La8As3Se4S (R-3m) by r²SCAN+rVV10 => unscreened free-carrier plasma energy ħω_p 3.91 eV, lowest unscreened intraband plasma energy over electric-field directions 3.65 eV, energy of the lowest-lying plasmon 1.63 eV, transparency bandwidth above the plasmon resonance 0.12 eV, αs (opaque sample) 55 %, luminous transmittance T_lum for a 10 nm thin film 73 %
Ir2Ga9 (Pc) by r2SCAN meta-GGA => C_abs/V of a small sphere in water (400–700 nm) 8.4 μm²/μm³, C_abs/V of a small sphere in water (700–1350 nm) 3.4 μm²/μm³
C₁₂H₁₆F₆N₂O₄V₂ (P-1) by r²SCAN+rVV10 => elastic constant C45 0.1 GPa, elastic constant C46 -2.4 GPa, elastic constant C56 -2.0 GPa
Cl₆CsLiNb (P-31c) by r²SCAN+rVV10 => (Vxx − Vyy)/Vzz at the Nb site 0.00, absolute value of eQV_zz/h at the niobium nucleus 127 MHz, maximum niobium nuclear quadrupole resonance (NQR) frequency 21.1 MHz, electric field gradient (EFG) Vzz at chlorine nuclei 8.00 ×10²¹ V/m², (Vxx − Vyy)/Vzz at the Cl site 0.37, absolute value of eQV_zz/h at the chlorine nucleus 15.8 MHz